When YPd in Cmcm is calculated with r2SCAN, the volume is 22 Å³ per atom.
When NaBiS2 in I4_1/amd is calculated with r²SCAN+rVV10, the volume is 23 Å³ per atom.
When BaSb2 in P2_1/m is calculated with r2SCAN, the volume is 36 Å³ per atom.
When BaSrCeSnO6 in F-43m is calculated with r2SCAN, the volume is 15 Å³ per atom.
We ran r²SCANh on MgH(BH4) in P3m1 and found that its volume is 9 Å³ per atom.
We ran PBE+U on Mn3Br5 in Pm and found that its volume is 30 Å³ per atom.
We ran r²SCAN+rVV10 on Cs2Pa(O2)F5 in P1 and found that its volume is 19 Å³ per atom.
When K2Tl8Se5 in C2 is calculated with r²SCAN+rVV10, the volume is 31 Å³ per atom.
When SnB6O4N4 in C2 is calculated with r2SCAN, the volume is 11 Å³ per atom.
When Y2BiAs in R-3m is calculated with r2SCAN, the volume is 28 Å³ per atom.
We ran r²SCAN+D4 on SCl2 in P2_1 and found that its volume is 27 Å³ per atom.
We ran PBE on tetragonal Heusler Pt2MnGa and found that its volume is 15 Å³ per atom.
When SrEuCl2F2 in P4mm is calculated with r2SCAN, the volume is 20 Å³ per atom.
We ran r²SCAN+rVV10 on Tl2O2(CO3) in Fmm2 and found that its volume is 12 Å³ per atom.
When Cs2KTlBr6 in Fm-3m is calculated with r²SCAN+rVV10, the volume is 39 Å³ per atom.
When Ca3MgCo2Ni6 in Pm is calculated with r2SCAN, the volume is 15 Å³ per atom.